DFT results

| Compound | Symmetry | Method | Remark | Result |
|---|---|---|---|---|
| rock-salt HfN | Fm-3m | TASK | - | DOS near EF (about ±0.4 eV) 0.279 states/eV per atom |
| SrCuSi2 | Cmcm | SCAN+rVV10 | - | DOS near EF (about ±0.4 eV) 0.318 states/eV per atom |
| CdCoNiIn | F-43m | WC | not the ground state | DOS near EF (about ±0.4 eV) 0.782 states/eV per atom; spin polarization ratio near the Fermi energy -21.89 %; maximum spin magnetic moment on a single atom 0.625 Bohr magnetons |
| ZrNiAuAl | P-3m1 | LDA | - | DOS near EF (about ±0.4 eV) 0.501 states/eV per atom |